DFT results

At the DFT-HSE06 level, As substituting for Zr in monoclinic O2Zr (P21/c) (lowest-energy configuration for each charge state) (remark: not checked against measurements) shows a change in formation energy at a hydrostatic volume change of -1.5% (charge -1, Fermi level at the valence band top) of 119 meV, a change in formation energy at a hydrostatic volume change of +1.5% (charge -1, Fermi level at the valence band top) of -99 meV, a change in formation energy at -2% biaxial strain in the (001) plane (charge -1, Fermi level at the valence band top) of 193 meV, a change in formation energy at +2% biaxial strain in the (001) plane (charge -1, Fermi level at the valence band top) of -203 meV, a change in formation energy at -1% strain under uniaxial stress along [100] (charge -1, Fermi level at the valence band top) of 82 meV and a change in formation energy at +1% strain under uniaxial stress along [100] (charge -1, Fermi level at the valence band top) of -84 meV.

At the DFT-HSE06 level, Ag on Al's site in wurtzite AlN (P63mc) (in its lowest form at each charge) (remark: not checked against measurements) shows a change in formation energy at a hydrostatic volume change of -1.5% (charge -2, Fermi level at the valence band top) of 222 meV, a change in formation energy at a hydrostatic volume change of +1.5% (charge -2, Fermi level at the valence band top) of -222 meV, a change in formation energy at -2% biaxial strain in the (001) plane (charge -2, Fermi level at the valence band top) of 773 meV, a change in formation energy at +2% biaxial strain in the (001) plane (charge -2, Fermi level at the valence band top) of -860 meV, a change in formation energy at -1% strain under uniaxial stress along [100] in the most favourable orientation (charge -2, Fermi level at the valence band top) of 149 meV and a change in formation energy at +1% strain under uniaxial stress along [100] in the most favourable orientation (charge -2, Fermi level at the valence band top) of -156 meV.

According to DFT-HSE06, a H interstitial neighboring a missing C atom in 3C-CSi (F-43m) (lowest-energy configuration for each charge state) (remark: not checked against measurements) has a change in formation energy at a hydrostatic volume change of -1.5% (charge +1, Fermi level at the valence band top) of 15 meV, a change in formation energy at a hydrostatic volume change of +1.5% (charge +1, Fermi level at the valence band top) of -22 meV, a change in formation energy at -2% biaxial strain in the (001) plane in the most favourable orientation (charge +1, Fermi level at the valence band top) of -342 meV, a change in formation energy at +2% biaxial strain in the (001) plane in the most favourable orientation (charge +1, Fermi level at the valence band top) of -87 meV, a change in formation energy at -1% strain under uniaxial stress along [110] in the most favourable orientation (charge +1, Fermi level at the valence band top) of -66 meV and a change in formation energy at +1% strain under uniaxial stress along [110] in the most favourable orientation (charge +1, Fermi level at the valence band top) of -30 meV.

At the DFT-HSE06 level, the vacancy neighboring Ge on a lattice site in Si-I (lowest-energy configuration for each charge state) shows a change in formation energy at a hydrostatic volume change of -1.5% (charge +1, Fermi level at the valence band top) of -88 meV, a change in formation energy at a hydrostatic volume change of +1.5% (charge +1, Fermi level at the valence band top) of 52 meV, a change in formation energy at +2% biaxial strain in the (001) plane in the most favourable orientation (charge +1, Fermi level at the valence band top) of 140 meV and a change in formation energy at -1% strain under uniaxial stress along [110] in the most favourable orientation (charge +1, Fermi level at the valence band top) of -59 meV.

At the DFT-HSE06 level, a H interstitial neighboring C substituting for O in baddeleyite-type HfO2 (lowest-energy configuration for each charge state) (remark: not checked against measurements) shows a change in formation energy at a hydrostatic volume change of -1.5% (charge +3, Fermi level at the valence band top) of 87 meV, a change in formation energy at a hydrostatic volume change of +1.5% (charge +3, Fermi level at the valence band top) of -152 meV, a change in formation energy at -2% biaxial strain in the (001) plane (charge +3, Fermi level at the valence band top) of -68 meV, a change in formation energy at +2% biaxial strain in the (001) plane (charge +3, Fermi level at the valence band top) of -193 meV, a change in formation energy at -1% strain under uniaxial stress along [100] (charge +3, Fermi level at the valence band top) of -66 meV and a change in formation energy at +1% strain under uniaxial stress along [100] (charge +3, Fermi level at the valence band top) of 51 meV.

At the DFT-HSE06 level, a Si interstitial in β-N4Si3 (P63/m) (lowest-energy configuration for each charge state) (remark: the spin is unsure; not checked against measurements) shows a change in formation energy at a hydrostatic volume change of -1.5% (charge 0) of 123 meV, a change in formation energy at a hydrostatic volume change of +1.5% (charge 0) of -125 meV, a change in formation energy at -2% biaxial strain in the (001) plane (charge 0) of 287 meV, a change in formation energy at +2% biaxial strain in the (001) plane (charge 0) of -270 meV, a change in formation energy at -1% strain under uniaxial stress along [100] in the most favourable orientation (charge 0) of -62 meV and a change in formation energy at +1% strain under uniaxial stress along [100] in the most favourable orientation (charge 0) of -137 meV.

According to DFT-HSE06, N substituting for O neighboring N substituting for O in indium gallium zinc oxide (InGaZnO4) (P2/m) (ordered cation arrangement, most stable geometry at each charge q) (remark: the supercell may bias an open shell's anisotropy; not checked against measurements) has a change in formation energy at a hydrostatic volume change of -1.5% (charge -1, Fermi level at the valence band top) of 57 meV, a change in formation energy at a hydrostatic volume change of +1.5% (charge -1, Fermi level at the valence band top) of -62 meV, a change in formation energy at -2% biaxial strain in the (001) plane (charge -1, Fermi level at the valence band top) of 160 meV, a change in formation energy at +2% biaxial strain in the (001) plane (charge -1, Fermi level at the valence band top) of -117 meV, a change in formation energy at -1% strain under uniaxial stress along [100] (charge -1, Fermi level at the valence band top) of 12 meV and a change in formation energy at +1% strain under uniaxial stress along [100] (charge -1, Fermi level at the valence band top) of -10 meV.

According to DFT-HSE06, P on Si's site next to interstitial F in zinc-blende SiGe (F-43m) (an ordered alloy, in its lowest form at each charge) (remark: not checked against measurements) has a change in formation energy at a hydrostatic volume change of -1.5% (charge 0) of 35 meV, a change in formation energy at a hydrostatic volume change of +1.5% (charge 0) of -35 meV, a change in formation energy at -2% biaxial strain in the (001) plane in the most favourable orientation (charge 0) of 58 meV, a change in formation energy at +2% biaxial strain in the (001) plane in the most favourable orientation (charge 0) of -63 meV, a change in formation energy at -1% strain under uniaxial stress along [110] in the most favourable orientation (charge 0) of 3 meV and a change in formation energy at +1% strain under uniaxial stress along [110] in the most favourable orientation (charge 0) of -27 meV.